Bi$_{2}$Cd$_{2}$SrBaH$_{2}$ (P4mm), m/n superlattice, m = 1, n = 1 by r2SCAN -> density 7.099 g/cm³, mean distance to the nearest neighbour 2.817 Å, lattice constant a 4.664 Å, lattice constant c 9.352 Å, mean distance from Ba to its 4 nearest neighbours 2.698 Å, mean distance from Sr to its 4 nearest neighbours 2.591 Å
CdNd (Pm$\bar{3}$m) by PBEsol -> density 7.731 g/cm³, mean distance to the nearest neighbour 3.296 Å, lattice constant a 3.806 Å, mean distance from Cd to its 8 nearest neighbours 3.296 Å [observed: a = 3.819 Å (CsCl type, 298 K)]
Pt$_{3}$Ni$_{3}$Cu$_{2}$Rh$_{2}$Ta$_{2}$ (R3m), m/n superlattice, m = 2, n = 2 by r2SCAN -> density 14.54 g/cm³, mean distance to the nearest neighbour 2.477 Å, lattice constant a 5.032 Å, lattice constant c 45.51 Å, mean distance from Ni to its 6 nearest neighbours 2.446 Å, mean distance from Pt to its 6 nearest neighbours 2.502 Å
Nb2NiPtGe2 (Pmc21), 1 + 1 superlattice by r2SCAN -> density 10.73 g/cm³, mean distance to the nearest neighbour 2.479 Å, lattice constant a 3.801 Å, lattice constant b 7.394 Å, lattice constant c 6.441 Å, mean distance from Ni to its 4 nearest neighbours 2.382 Å
MnMoIr6 (P-3m1), 2 + 2 superlattice by r2SCAN -> density 18.95 g/cm³, mean distance to the nearest neighbour 2.688 Å, lattice constant a 5.479 Å, lattice constant c 8.792 Å, mean distance from Mo to its 12 nearest neighbours 2.719 Å, mean distance from Mn to its 12 nearest neighbours 2.731 Å
WVTa$_{4}$ (Pmmm), m/n superlattice, m = 1, n = 1 by r2SCAN -> density 15.67 g/cm³, mean distance to the nearest neighbour 2.774 Å, lattice constant a 3.225 Å, lattice constant b 6.455 Å, lattice constant c 9.757 Å, mean distance from V to its 8 nearest neighbours 2.762 Å
GaAlAu$_{4}$Mg$_{2}$ (P$\bar{6}$m2), m/n superlattice, m = 2, n = 2 by r2SCAN -> density 10.80 g/cm³, mean distance to the nearest neighbour 2.700 Å, lattice constant a 4.376 Å, lattice constant c 17.31 Å, mean distance from Ga to its 6 nearest neighbours 2.646 Å, mean distance from Al to its 6 nearest neighbours 2.634 Å
GaIr$_{2}$Mo (P4/mmm) by r2SCAN -> density 15.94 g/cm³, mean distance to the nearest neighbour 2.653 Å, lattice constant a 2.839 Å, lattice constant c 7.111 Å, mean distance from Mo to its 12 nearest neighbours 2.773 Å
Tl2K2SeS (P21/c), 2 + 2 superlattice by r2SCAN -> density 5.198 g/cm³, mean distance to the nearest neighbour 3.009 Å, lattice constant a 9.853 Å, lattice constant b 10.47 Å, lattice constant c 7.405 Å, β of the conventional cell 90.02 °
Bi$_{4}$CuFe$_{3}$Te$_{4}$ (Pm) by r2SCAN (remark: not the ground state) -> density 6.949 g/cm³, mean distance to the nearest neighbour 2.618 Å, lattice constant a 6.355 Å, lattice constant b 4.443 Å, lattice constant c 13.35 Å, β of the conventional cell 91.10 °
ZnAuPtPd (P4/mmm), m/n superlattice, m = 2, n = 2 by r2SCAN -> density 15.33 g/cm³, mean distance to the nearest neighbour 2.760 Å, lattice constant a 3.999 Å, lattice constant c 15.28 Å, mean distance from Pd to its 12 nearest neighbours 2.779 Å, mean distance from Pt to its 12 nearest neighbours 2.793 Å
LaCmBr3Cl3 (P-6), 1 + 1 superlattice by PBEsol -> density 5.647 g/cm³, mean distance to the nearest neighbour 2.938 Å, lattice constant a 7.609 Å, lattice constant c 4.293 Å, mean distance from Cl to its 3 nearest neighbours 2.911 Å, mean distance from Br to its 3 nearest neighbours 3.023 Å
LuLaBaO$_{2}$ (P4/mmm), m/n superlattice, m = 1, n = 1 by r2SCAN -> density 5.205 g/cm³, mean distance to the nearest neighbour 2.610 Å, lattice constant a 4.058 Å, lattice constant c 18.73 Å, mean distance from La to its 4 nearest neighbours 2.386 Å, mean distance from Lu to its 4 nearest neighbours 2.202 Å
Sn$_{2}$HgCdSe$_{2}$ (Pmma), m/n superlattice, m = 2, n = 2 by r2SCAN -> density 7.280 g/cm³, mean distance to the nearest neighbour 2.844 Å, lattice constant a 5.949 Å, lattice constant b 12.05 Å, lattice constant c 9.014 Å, mean distance from Hg to its 8 nearest neighbours 3.234 Å
PtNiMo$_{2}$ (Pmm2), m/n superlattice, m = 1, n = 1 by r2SCAN -> density 13.09 g/cm³, mean distance to the nearest neighbour 2.675 Å, lattice constant a 2.688 Å, lattice constant b 4.355 Å, lattice constant c 4.831 Å, mean distance from Pt to its 12 nearest neighbours 2.719 Å
TaMoRh2 (P4/mmm), 4 + 4 superlattice by r2SCAN -> density 13.28 g/cm³, mean distance to the nearest neighbour 2.754 Å, lattice constant a 2.792 Å, lattice constant c 30.97 Å, mean distance from Ta to its 12 nearest neighbours 2.788 Å, mean distance from Mo to its 12 nearest neighbours 2.760 Å